Computed values

formula & system & theory & remark & initial-state chemical shift of the O 1s binding energy from its mean in the defect-free film [eV] & initial-state O 1s core-level shift (CLS) from the same atom's binding energy in the pristine structure [eV] \\
\hline
a-InGaZnO$_4$ (low density, 5.53 g/cc) & O atom (bonded to 2 In and 1 Zn; 2.74 Å from the defect) at interstitial H (charge -1; as a hydroxyl; nearest metals Ga at 2.4 Å, In at 2.6 Å, In at 2.8 Å, Ga at 2.8 Å and In at 2.8 Å) & r2SCAN & not checked against measurements; a learned potential made the glass; the structure isn't a minimum in HSE06; metals trap two of the electrons, and in HSE06 such forms are almost never as stable as charge +1; includes a lasting rearrangement of the glass; without the cell's charged background, about 0.2 eV higher per unit of positive charge; with the core hole its sign may differ & -0.63 & -0.38 \\
amorphous In-Ga-Zn oxide (In:Ga:Zn = 1:1:2) & O atom (bonded to 2 Ga and 1 Zn; 3.72 Å from the defect) (the higher in shift of 2 such) at interstitial H (charge +1; as a hydroxyl; nearest metals Zn at 2.4 Å, Zn at 2.6 Å, Zn at 2.9 Å, In at 2.9 Å and In at 3.4 Å) & r2SCAN & not checked against measurements; a learned potential made the glass; without the cell's charged background, about 0.2 eV higher per unit of positive charge; with the core hole its sign may differ & 0.03 & -0.03 \\